Simulation summary

cubic Y2O3 (Ia-3), N on O's site next to a vacancy of Y, charge -3, spin 1/2, on the Y site with 6 O at a mean 2.28 Å, about C1 symmetry, nucleus: Y with 1 N at 2.22 Å and 5 O at 2.27 to 2.36 Å, 2.22 Å from the atom with the most spin; r2SCAN on HSE06 geometries (remark: the isotropic part lacks core polarization); ⁸⁹Y Fermi contact coupling a_iso: 7.34 MHz; axial component b of the ⁸⁹Y hyperfine tensor (where A∥ = a + 2b): -1.28 MHz